Computed values

Compound  Symmetry  Case  Theory  Remark  Result  experimental value
Au5Ag6In3  P3m1  -  GGA-PBE  -  DOS near E$_F$ (about ±0.4 eV) 0.262 states/eV per atom  -
Ni$_5$Pd$_4$Fe$_2$Mn  No. 99  (110) plane strained biaxially by -3.6%, remaining dimensions unchanged  GGA-PBEsol  -  DOS near E$_F$ (about ±0.4 eV) 0.845 states/eV per atom; spin polarization P close to the Fermi level -34.66 %; maximum spin magnetic moment on a single atom 3.365 μB; mean biaxial stress (tension positive) -21.25 GPa  -
Al$_8$Cu$_3$Co  No. 5  -  GGA-PBEsol  -  DOS near E$_F$ (about ±0.4 eV) 0.396 states/eV per atom  -
CrTiN$_2$  No. 227  -  GGA-PBEsol  -  DOS near E$_F$ (about ±0.4 eV) 0.523 states/eV per atom; spin polarization P close to the Fermi level 19.13 %; maximum spin magnetic moment on a single atom 1.965 μB; total-energy difference E − E(ordered P4/mmm) 9.466 meV per atom  -
ZrTi3Si8  Amm2  +0.8% uniaxial strain along [010]  GGA-PBEsol  -  DOS near E$_F$ (about ±0.4 eV) 0.290 states/eV per atom; E(ε) − E(0) 0.599 meV per atom; uniaxial stress (tension positive) 1.766 GPa  -
W3O8  Cmmm  +1.5% biaxial strain in the (001) plane, other dimensions held  AM05  doubtful  DOS near E$_F$ (about ±0.4 eV) 0.326 states/eV per atom  -
Nb$_8$C$_5$  No. 166  -  GGA-PBE  -  DOS near E$_F$ (about ±0.4 eV) 0.485 states/eV per atom  -
MoTiN$_2$  No. 9  (100) plane strained biaxially by +1.5%, remaining dimensions unchanged  optB88-vdW  -  DOS near E$_F$ (about ±0.4 eV) 0.408 states/eV per atom  -
CdSn$_2$O$_3$  No. 35  in the unit cell of Sn$_2$CuO$_3$  PBE+D3(BJ)  -  DOS near E$_F$ (about ±0.4 eV) 0.086 states/eV per atom  -
ordered WGe$_{0.5}$Si$_{1.5}$  No. 65  uniaxially strained by -1% along [100]  GGA-PBE  -  DOS near E$_F$ (about ±0.4 eV) 0.169 states/eV per atom  -
TiTa$_2$HfO$_8$  No. 6  P = 8 GPa  GGA-PBEsol  -  DOS near E$_F$ (about ±0.4 eV) 0.432 states/eV per atom; spin polarization P close to the Fermi level 15.67 %; maximum spin magnetic moment on a single atom 0.299 μB  -
Bi$_2$NbO$_6$  No. 61  -  GGA-PBEsol  -  DOS near E$_F$ (about ±0.4 eV) 0.426 states/eV per atom  -
ZrSi$_5$C$_3$Ge$_3$  No. 156  -  WC  -  DOS near E$_F$ (about ±0.4 eV) 0.243 states/eV per atom  -
RuCo3NiSi10  Cm  at 4 GPa  r2SCAN meta-GGA  doubtful: the cells may differ in a second way, such as a distortion that only some of them made, so their differences needn't come from the stated change  DOS near E$_F$ (about ±0.4 eV) 0.263 states/eV per atom  -
ZnMn$_3$C  No. 221  AFM, alternating (111) planes  GGA-PBE  -  DOS near E$_F$ (about ±0.4 eV) 0.892 states/eV per atom; maximum spin magnetic moment on a single atom 1.667 μB  ZnMn3C (cubic, Pm-3m): ordered moment 1.6 μB (for Mn, ferromagnetic cubic phase, between 233 K and 380 K)
Ni4B3  Pnma  -2% biaxial strain in the (001) plane  GGA-PBEsol  -  DOS near E$_F$ (about ±0.4 eV) 0.336 states/eV per atom; E(ε) − E(0) 9.262 meV per atom; mean biaxial stress (tension positive) -9.225 GPa  -
TiTa$_3$Si$_8$  No. 21  uniaxial ε_[010] = +2.4%, ε$_⊥$ = 0  LAK  -  DOS near E$_F$ (about ±0.4 eV) 0.282 states/eV per atom; E(ε) − E(0) 9.521 meV per atom; uniaxial stress (tension positive) 8.521 GPa  -
ZrHfAs$_2$P$_2$  No. 6  uniaxially strained by -1.2% along [100]  SCAN  -  DOS near E$_F$ (about ±0.4 eV) 0.158 states/eV per atom  -
ordered CuS$_{0.5}$Se$_{0.5}$  No. 156  -  DFT-LDA  -  DOS near E$_F$ (about ±0.4 eV) 0.302 states/eV per atom  -
Cr3P  I-4  +1.5% biaxial strain in the (001) plane  GGA-PBE  doubtful: the average over energy may be far from the value at the Fermi level itself, and can even change the other way  DOS near E$_F$ (about ±0.4 eV) 1.009 states/eV per atom  -
Al$_2$GaIn$_5$N$_6$Sb$_2$  No. 6  -  GGA-PBEsol  -  DOS near E$_F$ (about ±0.4 eV) 0.146 states/eV per atom  -
MoW$_2$TaS$_8$  No. 25  -  GGA-PBEsol  -  DOS near E$_F$ (about ±0.4 eV) 0.216 states/eV per atom  -
Al$_3$Zr$_4$C$_6$  No. 194  -  r2SCAN meta-GGA  -  DOS near E$_F$ (about ±0.4 eV) 0.086 states/eV per atom  -
Bi$_2$Fe$_2$Rb  No. 139  AFM, alternating (110) planes  r2SCAN meta-GGA  -  DOS near E$_F$ (about ±0.4 eV) 0.596 states/eV per atom; maximum spin magnetic moment on a single atom 2.685 μB  -
Fe$_3$Mn$_3$HfSiGe$_5$  No. 3  +1.6% isotropic strain within the (100) plane  r2SCAN meta-GGA  -  DOS near E$_F$ (about ±0.4 eV) 0.485 states/eV per atom; spin polarization P close to the Fermi level 5.82 %; maximum spin magnetic moment on a single atom 2.825 μB  -
MoNbS$_2$Se$_2$  No. 6  -  GFN1-xTB (tight binding)  -  DOS near E$_F$ (about ±0.4 eV) 0.568 states/eV per atom  -
tetragonal elemental tantalum  No. 136  uniaxial ε_[001] = -3%, ε$_⊥$ = 0  GGA-PBEsol  -  DOS near E$_F$ (about ±0.4 eV) 0.836 states/eV per atom; E(ε) − E(0) 18.19 meV per atom; uniaxial stress (tension positive) -10.45 GPa  -
MnIr  No. 12  +0.75% isotropic strain within the (001) plane  GGA-PBEsol  -  DOS near E$_F$ (about ±0.4 eV) 0.905 states/eV per atom; maximum spin magnetic moment on a single atom 2.692 μB; E(ε) − E(0) 1.665 meV per atom; mean biaxial stress (tension positive) 3.271 GPa  -
NiTaSi$_2$  No. 25  -  GGA-PBE  -  DOS near E$_F$ (about ±0.4 eV) 0.419 states/eV per atom  -
MnNi  No. 38  P = 5 GPa  r²SCAN+rVV10  -  DOS near E$_F$ (about ±0.4 eV) 0.905 states/eV per atom; maximum spin magnetic moment on a single atom 3.105 μB  -
CsW3Cl9  P-3  +1.6% biaxial strain in the (0001) plane, other dimensions held  optB88-vdW  doubtful: the average over energy may be far from the value at the Fermi level itself, and can even change the other way  DOS near E$_F$ (about ±0.4 eV) 0.395 states/eV per atom  -
ReSeTe  No. 156  in the unit cell of WSeTe  DFT-LDA  -  DOS near E$_F$ (about ±0.4 eV) 0.838 states/eV per atom; maximum spin magnetic moment on a single atom 0.000 μB  -